DFT results

1. a single Sb adatom at a close-packed step of Pt(100): r²SCAN+rVV10 (remark: the program warned about an electronic state) total-energy difference, adatom at the base of the step minus adatom on the terrace 0.088 eV
2. lone Zr adatom at a square-microfaceted A step on Al(111): r²SCAN+rVV10 (remark: the adatom is metastable, as it's lower once it enters or rearranges the surface) total-energy difference, adatom at the base of the step minus adatom on the terrace -1.258 eV
3. a single Al adatom at a B step (with a triangular microfacet) of Ir(111): PBEsol total-energy difference, adatom at the base of the step minus adatom on the terrace -0.998 eV
4. a single Ti adatom at an A step (with a square microfacet) of Rh(111): RPBE total-energy difference, adatom at the base of the step minus adatom on the terrace -0.781 eV